Calculated properties

Q: What does r²SCAN give for Al4CO4 (Cmc21)?
A: The static k value is 6.

Task: estimate the r²SCAN result for Ag3PS4 (Pmn21).
Answer: static k value 9